the gas-phase silylation Ir(MeCp)(chd) + SiH4 → Ir(SiH3)(chd) + MeCpH (MeCpH: 1-methylcyclopentadiene, chd: 1,3-cyclohexadiene) was studied in PW6B95-D3(BJ)//ωB97X-D3(BJ) (remark: not checked against measurements), where its reaction enthalpy at 298 K equals 206.0 kJ/mol. An F atom (in F5Mo; bonded to Mo; one of 5 alike) of reacted MoF6 (split into CH3F5Mo (with CH3 from the slab, with no bond to the surface) and F (on Si)) on amorphous SiO2 with 2.1 OSiMe3 and 2.1 OH per nm² (coverage = 0.69/nm2) was studied in r2SCAN on r2SCAN+rVV10 geometries (remark: one small patch, and a learned potential made the glass; the surface is metastable, as it has a lower form; other products may be lower), where its Bader charge of F (ground state) equals -0.55 e and its range of the initial-state F 1s shifts over the like atoms (highest less lowest) equals 0.17 eV. An O atom (neighbours In at 2.10 Å (which has 5 O), In at 2.12 Å (5 O), In at 2.30 Å (6 O), In at 2.30 Å (6 O)) in amorphous In2O3 (a-In2O3) (quenched structure 4, no defects, broadening of 1 eV, energy axis shifted so the ZnO peak matches experiment) was studied in LAK with a full core hole on r2SCAN geometries (remark: such values missed their lab check; a learned potential made the glass), where its onset of the O K-edge absorption (where the cross-section reaches 0.25 Mb) equals 531.51 eV, its centroid of the O K-edge absorption (over 528 to 548 eV) equals 538.20 eV, its peak energy of the O K-edge absorption (1st of 3 peaks) equals 533.4 eV, its peak energy of the O K-edge absorption (2nd of 3 peaks) equals 537.8 eV and its peak energy of the O K-edge absorption (3rd of 3 peaks) equals 543.8 eV. Within rev-vdW-DF2, an ordered monolayer of the thiol C8H18S (R-SH → RS* + ½ H2, R = octyl) on clean platinum (111) surface (grafting density 3.75 molecules/nm², 1 per simulation cell) is found to have a number of gauche bonds in the tails of 0 per cell, a mean number of bonds to the surface of 3 per molecule and a mean bond length from the molecule's S to the surface's Pt of 2.51 Å. Within ωB97M-V/SMD//B3LYP-D4, HF-promoted Si–N hydrolysis of the silicon nitride model cluster SiF3-N(SiH3)2 in water (3 extra explicit H2O, [etchant] = 1 M, associative pathway) (remark: this method missed its lab check; a structure keeps a stray imaginary mode) is found to have a Gibbs energy of the third intermediate relative to the separated reactants (adduct, 25 °C) of -32.1 kJ/mol. Within r²SCAN, fluorine at the Σ9 (221)[1-10] symmetric tilt grain boundary in fcc copper (on the Cu site under the strongest compression, 1 solute/0.77 nm²) (remark: this method missed its lab check) is found to have a segregation energy from a substitutional site in bulk Cu (negative if bound) of -0.03 eV. Within rev-vdW-DF2//r2SCAN+rVV10, the etch step Cl2(g) → Cl (on 1 Hf and 1 O) + Cl (on 2 Hf) (Cl2 breaking its Cl-Cl bond) on bare monoclinic HfO2(001) (1.06 nm² cell) (remark: not checked against measurements; a barrierless path may exist; a higher saddle may lie on the way; the saddle covers only a later part of the step; the saddle covers only part of the step; the saddle may be that of another motion; the surface is metastable, as it has a lower form) is found to have a reverse barrier of 0.39 eV. Interstitial Cl in alpha-Al2O3 (R-3c) was studied in r²SCAN (remark: the guest may have taken a host atom's site), where its distance from the Cl atom to its nearest neighbour, Al (charge +1) equals 2.13 Å and its distance from the Cl atom to its nearest neighbour, Al (charge -1) equals 2.16 Å. Disorder due to antisite defects in Mo3Al (No. 223) (chemical long-range order 0.89 on a scale from 0 for random to 1 for ordered, stationary atoms, mean over directions) was studied in PBEsol + Kubo-Greenwood (remark: not checked against measurements), where its residual resistivity equals 103 μΩ cm. An O atom (bonded to 2 In and 1 Zn at 1.88 to 2.10 Å) in amorphous InGaZnO4 of low density (4.75 g/cm³) (defect-free, quenched sample 4) was studied in r2SCAN with semicore states (remark: such values missed their lab check; a learned potential made the glass), where its quadrupole coupling C_Q of ¹⁷O equals 5.37 MHz. the reaction MoO2(C2H5)I* + H* → MoO2I* + C2H6* on Mo(110) was studied in harmonic transition-state theory on rev-vdW-DF2 (remark: this method missed its lab check on barriers; a bond is so stretched that an adsorbate may be little more than its pieces; only an estimate, as no saddle converged), where its log10 of the backward rate constant in s⁻¹ (300 °C, per site at unit coverages) equals 7.0. Within PBE0-D3(BJ) on r2SCAN+rVV10 geometries, the reaction Si-O + HF → Si-F + H-O of one molecule with one Si-O bond in amorphous SiO2 with one OH group to six Si (modelled as Si36O75H6) (at one 1.62 Å bond picked as typical, with the attacked Si bonded to 4 O, and the leaving O to 2 Si at an angle of 131° to the bond) (remark: not checked against measurements; the glass is a bond-switching model) is found to have an energy of the molecule beside the bond before it reacts (relative to the free gas and the empty glass) of 0.35 eV.